Computed values

## P41212 SiO2(001) on Pmc21 AlGaN2(010) [wurtzite (10-10)]
r2SCAN+rVV10 results
minimum atom–atom distance between film and substrate: 1.74 angstrom